Pb$_{2}$SSe [Cmmm] by TM (remark: doubtful: it includes the strain energy of another functional's geometry) -> formation enthalpy -0.58 eV per atom